Relaxed structures from a DFT study of these cases:
- perovskite CaTiO3 with 3 Zr for Ti in 8 formula units; one quasi-random cell, stress-free
- perovskite CaZrO3; stress-free

They can include metastable forms, forms that only their symmetry keeps from distorting, and reference structures, such as a clean host or a free molecule. Many lattices were held, and may come from another functional. Learned potentials proposed many of the starting structures, and made any amorphous part.

A crystal, started in the perovskite structure (8 Ca, 24 O, 5 Ti and 3 Zr atoms), relaxed in PBEsol with the lattice free:
40
Lattice="7.768 -0.0143 -0.1084 -0.0143 7.7465 0.0095 -0.1083 0.0096 7.7705" pbc="T T T"
O 2.313 5.44 0.002
Ca 7.595 7.704 -0.034
Ca 3.701 7.689 0.114
O 0 2.437 1.543
O 1.646 7.649 1.474
O 5.187 3.867 1.609
O 0.069 5.345 1.632
Ti 1.967 5.753 1.831
Zr 1.944 1.913 1.939
Zr 5.826 1.926 1.873
Zr 5.827 5.798 1.868
O 6.478 -0.01 2.126
O 3.886 1.392 2.309
O 3.815 6.224 2.253
O 2.245 3.92 2.429
Ca 0.187 3.914 3.724
Ca 4.103 3.897 3.8
O 1.484 1.601 3.947
O 6.122 2.393 3.896
O 6.116 5.431 3.903
O 1.568 6.111 3.936
Ca 3.63 7.662 4.067
Ca 7.644 7.675 4.111
O 5.61 0.025 5.306
O 3.785 2.221 5.422
O 3.806 5.542 5.486
O 1.551 3.885 5.601
Ti 5.827 1.846 5.745
Ti 1.918 5.756 5.731
Ti 1.96 1.896 5.795
Ti 5.838 5.736 5.802
O 2.184 7.747 6.045
O 7.677 1.66 6.09
O 5.929 3.91 6.203
O -0.066 6.085 6.186
Ca 3.907 3.834 7.399
Ca 0.175 3.881 7.54
O 5.351 1.558 7.614
O 5.426 6.252 7.631
O 2.226 2.255 7.683
